Simulation summary

Formula  Symmetry  Case  Theory  Remark  Result  experimental value
TiMo5  P-3m1  -  r²SCAN  doubtful  DOS within ~0.2 eV of EF 0.481 states/eV per atom  -
ZrTa2Nb3  P4/mmm  -  HSE03  -  DOS within ~0.2 eV of EF 1.316 states/eV per atom  -
Pb2ZnSn2S5  R-3m  -  r²SCAN  -  DOS within ~0.2 eV of EF 0.023 states/eV per atom  -
K3O4Br  I4/mmm  -  AM05  -  DOS within ~0.2 eV of EF 1.616 states/eV per atom  -
Hf2Ni2Sn  Cmmm  -  HSE06  -  DOS within ~0.2 eV of EF 0.430 states/eV per atom  -
CdPtNiPb  F-43m  -  PBEsol  -  DOS within ~0.2 eV of EF 0.522 states/eV per atom; mean Fermi speed 5.696 10⁵ m/s; Hill shear modulus 12.71 GPa; E_VRH 36.90 GPa; C11 131.4 GPa; C12 126.1 GPa  -
Pt3Au2Cu  P-3m1  uniaxially strained by -1.5% along [1-100]  LDA  -  DOS within ~0.2 eV of EF 0.543 states/eV per atom  -
Cu2Ag5  C2/m  -  HSE06  -  DOS within ~0.2 eV of EF 0.223 states/eV per atom  -
SrYSi  I4/mmm  -  r2SCAN+SOC  -  DOS within ~0.2 eV of EF 0.288 states/eV per atom  -
body-centered cubic Na  -  (111) plane strained biaxially by -0.75%  PBEsol  -  DOS within ~0.2 eV of EF 0.456 states/eV per atom; mean Fermi speed 10.72 10⁵ m/s; Drude ħω_p (rms average over x, y and z) 6.058 eV; ħω_p,ab 6.058 eV; unscreened plasma frequency along c 6.059 eV; bulk resistivity × MFP, directional mean 13.86 10⁻¹⁶ Ω m²  unstrained Na (Im-3m): plasma energy = 5.91 eV (from optical plasma edge, core polarisation neglected); unstrained Na (bcc, Im-3m): plasma energy = 5.71 eV (optical)
Fe3MgSn2  P6/mmm  -  PBEsol+SOC  -  DOS within ~0.2 eV of EF 0.700 states/eV per atom; maximum spin magnetic moment on a single atom 1.866 μB; largest absolute orbital contribution to an atom's magnetic moment 0.074 μB  -
Ag2B  P63/mmc  -  r²SCAN  -  DOS within ~0.2 eV of EF 0.345 states/eV per atom  -
Si3Te4  R-3m  -  HSE03  doubtful  DOS within ~0.2 eV of EF 0.416 states/eV per atom  -
MgIn  P4/mmm  -  LDA  -  DOS within ~0.2 eV of EF 0.367 states/eV per atom; mean Fermi speed 13.41 10⁵ m/s  -
InAlSe2Te  Cm  -  rVV10  -  DOS within ~0.2 eV of EF 0.105 states/eV per atom  -
Ga3AlAs2N2  Cmm2  -  r²SCAN  -  DOS within ~0.2 eV of EF 0.103 states/eV per atom  -